| Formula | Space group | Method | Net magnetic moment [μB/atom] |
|---|---|---|---|
| orthorhombic dimolybdenum phosphide | Pmmn, no. 59 | r2SCAN meta-GGA | 0.00 |